With HSE06, we obtain for rhombohedral Cu3HfITe3 (space group R3m, No. 160) a calculated least direct gap of 2.26 eV.
With HSE06, we obtain for triclinic Cl3Cs2I3Th (space group P1, No. 1) a calculated least direct gap of 4.47 eV.
With HSE06, we obtain for Li2SrCaF6 (space group Cm) a calculated least direct gap of 9.47 eV, a density of 3.69 g/cm³ and an energy above competing phases of 75 meV/atom.
Calculations on orthorhombic MnO4Pd3 (space group Cmmm, No. 65) with HSE06 yield a calculated least direct gap of 1.61 eV and a density of 7.22 g/cm³.
Calculations on Ca2MnSbO6 (space group P-1) with r²SCAN yield a calculated least direct gap of 1.34 eV.
With r²SCAN, we obtain for monoclinic CuMn2Na3Te4 (space group Cm, No. 8) a calculated least direct gap of 1.85 eV.
Calculations on triclinic BaCoSiO4 (barium cobalt orthosilicate) (space group P1, No. 1) with r2SCAN+U yield a calculated least direct gap of 3.58 eV.
With HSE06, we obtain for monoclinic ordered Cs1.5Rb0.5O (space group Pm, No. 6) a calculated least direct gap of 2.22 eV.
With HSE06, we obtain for triclinic Mg4O12Si3Ti (space group P1, No. 1) a calculated least direct gap of 5.93 eV, a density of 3.32 g/cm³ and an energy above competing phases of 40 meV/atom.
With HSE06, we obtain for tetragonal K5RbS3 (space group I-4m2, No. 119) a calculated least direct gap of 3.32 eV.
Calculations on cubic PBr5 (phosphorus(V) bromide) (space group P-43m, No. 215) with r2SCAN+D4 yield a calculated least direct gap of 2.57 eV.
Calculations on rhombohedral CoF6K2Pd (space group R-3, No. 148) with r2SCAN+U yield a calculated least direct gap of 2.38 eV.
With HSE06, we obtain for monoclinic BC2LiN4 (space group Pc, No. 7) a calculated least direct gap of 7.03 eV.
With PBEsol, we obtain for orthorhombic RbSCN (rubidium thiocyanate) (space group Pmc21, No. 26) a calculated least direct gap of 3.77 eV.
With r²SCAN, we obtain for monoclinic Co4Fe5Ge3O16 (space group C2, No. 5) a calculated least direct gap of 0.54 eV.
Calculations on tetragonal LiZnVO4 (lithium zinc vanadate) (space group I-4, No. 82) with HSE06 yield a calculated least direct gap of 5.21 eV.
With HSE06, we obtain for triclinic K2S2O7 (potassium pyrosulphate) (space group P1, No. 1) a calculated least direct gap of 7.18 eV and a density of 2.24 g/cm³. In experiments on K2S2O7 (C2/c), the density is 2.512 g/cm³ (298 K).
Calculations on tetragonal Na2SiTe4Zn (space group P4/nbm, No. 125) with HSEsol yield a calculated least direct gap of 1.36 eV, a calculated band gap with spin-orbit coupling of 1.03 eV, a density of 4.91 g/cm³ and an energy above competing phases of 39 meV/atom.
Calculations on rhombohedral CsSnI3 (caesium tin iodide) (space group R-3, No. 148) with HSE06 yield a calculated least direct gap of 3.66 eV, a density of 3.75 g/cm³ and an energy above competing phases of 26 meV/atom.
Calculations on monoclinic AsFe2O5 (space group C2/c, No. 15) with HSE06 yield a calculated least direct gap of 1.40 eV and a density of 4.60 g/cm³.
Calculations on KTl3(CO3)Cl2 (space group Pm) with r2SCAN+rVV10 yield a calculated least direct gap of 2.83 eV.
Calculations on orthorhombic Mg3Te4Tl2 (space group Ibam, No. 72) with HSE06 yield a calculated least direct gap of 2.22 eV.
With HSE06, we obtain for AgBiOI2 (space group P4/nmm) a calculated least direct gap of 1.86 eV.
With r²SCAN, we obtain for orthorhombic RhF4 (rhodium(IV) fluoride) (space group Fdd2, No. 43) a calculated least direct gap of 0.38 eV.
Calculations on BaBe3O4 (space group P-62c) with HSE06 yield a calculated least direct gap of 5.97 eV.
With PBE0, we obtain for monoclinic CsF6Rb2 (space group C2/m, No. 12) a calculated least direct gap of 5.29 eV, a density of 3.56 g/cm³ and an energy above competing phases of 5 meV/atom.
Calculations on orthorhombic BiLuO3 (space group Cmc21, No. 36) with r2SCANh yield a calculated least direct gap of 3.64 eV and a density of 9.78 g/cm³.
Calculations on SrEu(CO3)2 (space group Pmm2) with r²SCAN yield a calculated least direct gap of 1.44 eV.
Calculations on cubic Cl6CuInRb2 (space group Fm-3m, No. 225) with HSE06 yield a calculated least direct gap of 1.25 eV.
Calculations on Na2Ag(CN)3 (space group Cm) with HSE06 yield a calculated least direct gap of 4.08 eV.
Calculations on triclinic CaHfLu2O6 (space group P-1, No. 2) with HSE06 yield a calculated least direct gap of 4.61 eV.
Calculations on monoclinic Ba3Ni2O12P2 (space group C2/m, No. 12) with r2SCAN+U yield a calculated least direct gap of 0.77 eV.